Computed values

* Sb2AsS2 (C2/m, monoclinic), Zn-for-S substitution (3-fold site), 25% Zn doping: HSE06+D3 computed largest E_g near the Fermi energy 0.512 eV, computed energy of the lowest unoccupied state relative to the highest occupied state 0.512 eV
* ordered Rb0.8K0.2H (R-3m, rhombohedral), Ba-for-Rb substitution (site 2 of 2), 1/12 substitution: r²SCAN+D3(BJ) computed largest E_g near the Fermi energy 3.051 eV, computed energy of the lowest unoccupied state relative to the highest occupied state 0.000 eV
* InGa2AlAs4 (I-4), neutral Ga-on-Al antisite, 32-atom cell: hybrid DFT (HSE06) computed largest E_g near the Fermi energy 1.325 eV, computed energy of the lowest unoccupied state relative to the highest occupied state 1.325 eV
* yttrium scandate (YScO3) (R3, rhombohedral), neutral missing O atom (site 2 of 2), 30-atom host supercell: hybrid DFT (HSE06) computed largest E_g near the Fermi energy 3.525 eV, computed energy of the lowest unoccupied state relative to the highest occupied state 1.655 eV [measured: YScO3 (phase not stated): band gap 5.8 eV (film, co-sputtered on Ge)]